r²SCAN+rVV10 run on cluster of 2 Bi atoms on adsorbate-free Si(100) in the p(2×2) buckled-dimer reconstruction, lowest-energy structure found, unreacted with the surface (remark: this method missed its lab check) finished: energy gain per atom on clustering of isolated adatoms (positive if clustering is favourable) = 0.71 eV, detachment energy of one atom to an isolated adatom = 1.42 eV, per-atom atomisation energy of the adsorbed cluster into gas-phase atoms, leaving the clean slab = 3.43 eV
r²SCAN+rVV10 run on cluster of 2 Pt atoms on the bare NiAl(110) surface, lowest-energy structure found, unreacted with the surface (remark: this method missed its lab check) finished: energy gain per atom on clustering of isolated adatoms (positive if clustering is favourable) = 0.08 eV, detachment energy of one atom to an isolated adatom = 0.17 eV, excess energy per atom relative to the bulk metal = 0.33 eV, per-atom atomisation energy of the adsorbed cluster into gas-phase atoms, leaving the clean slab = 5.78 eV
r²SCAN+rVV10 run on In4 cluster adsorbed on monolayer MoTe2, lowest-energy structure found, unreacted with the surface (remark: this method missed its lab check) finished: energy gain per atom on clustering of isolated adatoms (positive if clustering is favourable) = 0.47 eV, detachment energy of one atom to an isolated adatom = 1.14 eV, per-atom atomisation energy of the adsorbed cluster into gas-phase atoms, leaving the clean slab = 1.79 eV, fragmentation energy, N → 2 + 2 atoms, both fragments adsorbed = 1.49 eV
DFT-PBEsol run on Pt ad-cluster of 6 atoms on Rh(111), lowest-energy structure found, unreacted with the surface (remark: the same calculation in r2SCAN+rVV10 missed its lab check; a larger cell may hold a lower, longer shape) finished: energy gain per atom on clustering of isolated adatoms (positive if clustering is favourable) = 0.73 eV, detachment energy of one atom to an isolated adatom = 1.30 eV, excess energy per atom relative to the bulk metal = 0.46 eV, fragmentation energy, N → 4 + 2 atoms, both fragments adsorbed = 1.94 eV, fragmentation energy, N → 3 + 3 atoms, both fragments adsorbed = 1.59 eV
r²SCAN+rVV10 run on a 4-atom Al cluster on TiN(111), with a full layer of F in the places of the next N, lowest form found, unreacted with the surface (remark: this method missed its lab check; the intact adatom is only metastable; rests on an intact structure that is metastable against reacting with the surface; an idealized termination) finished: energy gain per atom on clustering of isolated adatoms (positive if clustering is favourable) = 0.68 eV, detachment energy of one atom to an isolated adatom = 1.24 eV
RPBE run on Fe ad-cluster of 2 atoms on Ag(111), lowest-energy structure found, unreacted with the surface (remark: the same calculation in r2SCAN+rVV10 missed its lab check) finished: energy gain per atom on clustering of isolated adatoms (positive if clustering is favourable) = 0.43 eV, detachment energy of one atom to an isolated adatom = 0.85 eV, excess energy per atom relative to the bulk metal = 2.05 eV, per-atom atomisation energy of the adsorbed cluster into gas-phase atoms, leaving the clean slab = 2.22 eV
DFT-PBEsol run on cluster of 3 Fe atoms on adsorbate-free Ge(100) in the p(2×2) buckled-dimer reconstruction, putative ground state, reactive adsorption included (remark: the same calculation in r2SCAN+rVV10 missed its lab check; may include a change of the surface itself; an atom lies within the surface; the lowest form lies wholly beneath the top layer; it reacts with the surface, and a lower structure may well be missing) finished: energy gain per atom on clustering of isolated adatoms (positive if clustering is favourable) = -0.12 eV, excess energy per atom relative to the bulk metal = 0.51 eV, per-atom atomisation energy of the adsorbed cluster into gas-phase atoms, leaving the clean slab = 5.15 eV
r²SCAN+rVV10 run on a 3-atom In cluster on bare TaC(100), lowest form found, unreacted with the surface (remark: this method missed its lab check) finished: energy gain per atom on clustering of isolated adatoms (positive if clustering is favourable) = 0.29 eV, detachment energy of one atom to an isolated adatom = 0.34 eV, per-atom atomisation energy of the adsorbed cluster into gas-phase atoms, leaving the clean slab = 2.76 eV
DFT-PBEsol run on Ti3 cluster adsorbed on monolayer WS2, lowest-energy structure found, unreacted with the surface (remark: the same calculation in r2SCAN+rVV10 missed its lab check; the intact adatom is only metastable; rests on an intact structure that is metastable against reacting with the surface; a cluster reacted with the surface in this method) finished: energy gain per atom on clustering of isolated adatoms (positive if clustering is favourable) = 1.71 eV, detachment energy of one atom to an isolated adatom = 3.49 eV
r²SCAN+rVV10 run on cluster of 2 Ru atoms on the bare GaN(10-10) surface, lowest-energy structure found, unreacted with the surface (remark: this method missed its lab check; the intact adatom is only metastable) finished: energy gain per atom on clustering of isolated adatoms (positive if clustering is favourable) = 1.10 eV, detachment energy of one atom to an isolated adatom = 2.19 eV
HSE06+D3(BJ)//r²SCAN+rVV10 run on supported Ag cluster (2 atoms) on clean TiO2(110) in the rutile structure, lowest-energy structure found, unreacted with the surface (remark: the same calculation in r2SCAN+rVV10 missed its lab check; the program warned about an electronic state; depends on the slab's thickness) finished: energy gain per atom on clustering of isolated adatoms (positive if clustering is favourable) = 1.00 eV, detachment energy of one atom to an isolated adatom = 2.01 eV
DFT-PBEsol run on cobalt 3-mer on clean hexagonal La2O3(0001), lowest-energy structure found, unreacted with the surface (remark: the same calculation in r2SCAN+rVV10 missed its lab check; a cluster changed between flat and heaped in this method) finished: energy gain per atom on clustering of isolated adatoms (positive if clustering is favourable) = 1.90 eV, detachment energy of one atom to an isolated adatom = 3.03 eV, excess energy per atom relative to the bulk metal = 2.20 eV, per-atom atomisation energy of the adsorbed cluster into gas-phase atoms, leaving the clean slab = 3.62 eV
r²SCAN+rVV10 run on cluster of 5 Sb atoms on the bare RuO2(110) surface, lowest-energy structure found, unreacted with the surface (remark: this method missed its lab check; the slab's magnetism may be an artefact) finished: energy gain per atom on clustering of isolated adatoms (positive if clustering is favourable) = 0.40 eV, detachment energy of one atom to an isolated adatom = 0.49 eV, per-atom atomisation energy of the adsorbed cluster into gas-phase atoms, leaving the clean slab = 3.30 eV, fragmentation energy, N → 3 + 2 atoms, both fragments adsorbed = 0.16 eV
RPBE run on cluster of 2 Re atoms on the bare ZrN(100) surface, lowest-energy structure found, unreacted with the surface (remark: the same calculation in r2SCAN+rVV10 missed its lab check) finished: energy gain per atom on clustering of isolated adatoms (positive if clustering is favourable) = 0.72 eV, detachment energy of one atom to an isolated adatom = 1.45 eV, excess energy per atom relative to the bulk metal = 2.91 eV, per-atom atomisation energy of the adsorbed cluster into gas-phase atoms, leaving the clean slab = 4.14 eV
DFT-PBEsol run on a 2-atom Mg cluster on Ti(0001), lowest form found, unreacted with the surface (remark: the same calculation in r2SCAN+rVV10 missed its lab check; the program warned about an electronic state; the slab's magnetism may be an artefact) finished: energy gain per atom on clustering of isolated adatoms (positive if clustering is favourable) = 0.01 eV, detachment energy of one atom to an isolated adatom = 0.02 eV, excess energy per atom relative to the bulk metal = -0.43 eV, per-atom atomisation energy of the adsorbed cluster into gas-phase atoms, leaving the clean slab = 2.15 eV
rev-vdW-DF2 run on Mn4 cluster adsorbed on monolayer MoSe2, lowest-energy structure found, unreacted with the surface (remark: the same calculation in r2SCAN+rVV10 missed its lab check) finished: energy gain per atom on clustering of isolated adatoms (positive if clustering is favourable) = 0.92 eV, per-atom atomisation energy of the adsorbed cluster into gas-phase atoms, leaving the clean slab = 1.65 eV